Simulation summary

compound; space group; method; computed smallest direct gap [eV]
PbCd2Te3; No. 44; r2SCAN meta-GGA; 1.857